tetragonal Y₅AgCu₂ (space group I4/mcm), neutral Va_Y (14-fold site), 32-atom cell by HSE06 → near-Fermi-level density of states (DOS, window half-width ≈ 0.4 eV) 0.912 states/eV per atom
trigonal In₄Ga₂Te₃Se₃ (space group P3m1), Bi_Te (site 3 of 3), 1 in 9 by r²SCAN+D3(BJ) → a 4.067 Å, c lattice constant 25.80 Å, average bond length at the dopant site (3 nearest neighbors) 2.887 Å, lattice volume change on a per-atom basis -0.170 %
monoclinic Pb₂PdCl₆(001) slab (space group P2₁/c), 8.1 Å film by HISS+SOC → theoretical minimum direct energy gap 3.855 eV
TiWRu3Co3 (space group P4mm), Zr substituting for Ti, 1 in 4 by HSE06 → near-Fermi-level density of states (DOS, window half-width ≈ 0.4 eV) 0.635 states/eV per atom